Calculated properties

Crystal & Theory & Remark & Log10 of the rate constant in cm³ molecule⁻¹ s⁻¹ (100 °C, high-pressure limit) & Log10 of the rate constant in cm³ molecule⁻¹ s⁻¹ (200 °C, high-pressure limit) & Log10 of the rate constant in cm³ molecule⁻¹ s⁻¹ (300 °C, high-pressure limit) & Log10 of the rate constant in cm³ molecule⁻¹ s⁻¹ (400 °C, high-pressure limit) \\
\hline
MoO$_2$Br$_2$ + HBr → MoO(OH)Br$_3$ (addition, gas phase) & transition-state theory with Eckart tunneling on r2SCAN-D4//ωB97X-D3(BJ) & not checked against measurements; part of the path wasn't followed, so the barrier may be higher; may be far slower at low pressure & -19.4 & -18.2 & -17.4 & -16.8 \\
the gas-phase ligand exchange SiH2I2 + SiH2I2 → SiHI3 + SiH3I & transition-state theory with Eckart tunneling on PW6B95-D3(BJ)//ωB97X-D3(BJ) & not checked against measurements & -36.3 & -31.8 & -28.9 & -26.8 \\
insertion reaction AlCl3 + GeH2 → Al(GeH2Cl)Cl2 in the gas phase & transition-state theory with Eckart tunneling on PW6B95-D3(BJ)//ωB97X-D3(BJ) & the same calculation in ωB97M-V missed its lab check on rates; in ωB97M-V at 300 °C it's limited by collisions, so only an upper bound; overstated, as the saddle lies below the reactants; may be far slower at low pressure & -9.5 & -9.4 & -9.4 & -9.4 \\
protolytic elimination of H$_2$ from SiHCl$_2$OCH$_3$ + CH$_3$OH to form SiCl$_2$(OCH$_3$)$_2$ in the gas phase & transition-state theory with Eckart tunneling on r2SCAN-D4//ωB97X-D3(BJ) & the same calculation in ωB97M-V missed its lab check on rates & -28.8 & -26.0 & -24.0 & -22.6 \\
oxidative addition RhCl(CO)$_2$(g) + GeH$_4$(g) → RhH(GeH$_3$)Cl(CO)$_2$(g) & transition-state theory with Eckart tunneling on ωB97M-V//ωB97X-D3(BJ) & this method missed its lab check on rates; in ωB97M-V at 300 °C it's limited by collisions, so only an upper bound; overstated, as the saddle lies below the reactants; may be far slower at low pressure & -9.5 & -9.5 & -9.4 & -9.4 \\
bimolecular gas-phase exchange ZrHF$_3$ + SiH$_4$ → ZrH$_2$F$_2$ + SiH$_3$F & transition-state theory with Eckart tunneling on CCSD(T)//ωB97X-D3(BJ) & not checked against measurements; its basis overbinds saddles with such heavy atoms, so the barrier is probably too low & -27.2 & -24.3 & -22.3 & -21.0 \\
gas-phase protolysis Ti(N(CH3)2)2Cl2 + HCOOH → Ti(N(CH3)2)2(HCOO)Cl + HCl & transition-state theory with Eckart tunneling on ωB97M-V//ωB97X-D3(BJ) & this method missed its lab check on rates; a lower saddle may exist & -16.2 & -16.0 & -15.9 & -15.7 \\
protolytic elimination of HF from MoF$_5$I + HI to form MoF$_4$I$_2$ in the gas phase & transition-state theory with Eckart tunneling on r2SCAN-D4//ωB97X-D3(BJ) & the same calculation in ωB97M-V missed its lab check on rates & -24.2 & -21.9 & -20.4 & -19.3 \\
the gas-phase insertion RuCl2(CO)3 + SiF2 → Ru(SiClF2)Cl(CO)3 & transition-state theory with Eckart tunneling on CCSD(T)//ωB97X-D3(BJ) (ωB97X-V for some structures) & the same calculation in ωB97M-V missed its lab check on rates; in ωB97M-V at 300 °C it's limited by collisions, so only an upper bound; part of the path wasn't followed, so the barrier may be higher; overstated, as the saddle lies below the reactants; may be far slower at low pressure; its basis overbinds saddles with such heavy atoms, so the barrier is probably too low & -9.5 & -9.5 & -9.4 & -9.4 \\
gas-phase abstraction Mo((CH3)3CN)2Cl2 + CH3 → Mo(CH3C(CH2)(CH3)N)((CH3)3CN)Cl2 + CH4 & transition-state theory with Eckart tunneling on PBE0-D3(BJ)//ωB97X-D3(BJ) & not checked against measurements & -17.5 & -16.7 & -16.1 & -15.7 \\
bimolecular gas-phase exchange SiF$_4$ + BBr$_3$ → SiBrF$_3$ + BBr$_2$F & transition-state theory with Eckart tunneling on PW6B95-D3(BJ)//ωB97X-D3(BJ) & not checked against measurements & -30.2 & -26.9 & -24.6 & -23.0 \\
gas-phase reaction Si(CH$_3$)$_3$(N(CH$_3$)$_2$) + PH$_3$ → CH$_3$N(CH$_3$)Si(CH$_3$)$_2$PH$_2$ + CH$_4$ & transition-state theory with Eckart tunneling on r2SCAN-D4//ωB97X-D3(BJ) & the same calculation in ωB97M-V missed its lab check on rates & -48.6 & -41.4 & -36.7 & -33.3 \\